Calculated properties

We ran DFT (r2SCAN) on Y11Fe12C18 (space group I-43m, no. 217) and found that its D_calc is 5.93 g/cm3, its ΔE vs. competing phases is 37 meV atom⁻¹, its atomization energy per atom is 6.10 eV/atom and its density of states at the Fermi energy is 0.28 per eV per atom. We ran DFT (r2SCAN) on Sr8Ni7H24 (space group I4/mmm, no. 139) and found that its D_calc is 4.73 g/cm3, its ΔE vs. competing phases is 7 meV atom⁻¹, its atomization energy per atom is 3.13 eV/atom and its density of states at the Fermi energy is 0.16 per eV per atom. We ran DFT (PBEsol) on Ti5Cd2C3 (space group R-3m, no. 166) and found that its D_calc is 6.10 g/cm3, its ΔE vs. competing phases is 7 meV atom⁻¹ and its density of states at the Fermi energy is 0.44 per eV per atom. When YNiZnSi2 (space group I-4m2, no. 119) is calculated with DFT (PBEsol), the D_calc is 5.83 g/cm3 and the density of states at the Fermi energy is 0.22 per eV per atom. When HfTa5Al2 (space group P-4m2, no. 115) is calculated with DFT (r2SCAN), the D_calc is 13.25 g/cm3, the ΔE vs. competing phases is 121 meV atom⁻¹, the atomization energy per atom is 6.79 eV/atom and the density of states at the Fermi energy is 1.15 per eV per atom. We ran r2SCAN+rVV10 on TiO(SeO3) (space group P2_1/c, no. 14) and found that its D_calc is 3.84 g/cm3, its ΔE vs. competing phases is 156 meV atom⁻¹ and its atomization energy per atom is 5.12 eV/atom. When Ti4GeN2 (space group Cmcm, no. 63) is calculated with DFT (r2SCAN), the D_calc is 5.63 g/cm3, the ΔE vs. competing phases is 46 meV atom⁻¹, the atomization energy per atom is 6.01 eV/atom and the density of states at the Fermi energy is 0.46 per eV per atom. When HgCd4O5 (space group I4/m) is calculated with DFT (r2SCAN), the D_calc is 9.12 g/cm3, the ΔE vs. competing phases is 46 meV atom⁻¹, the atomization energy per atom is 2.94 eV/atom and the density of states at the Fermi energy is 0.07 per eV per atom.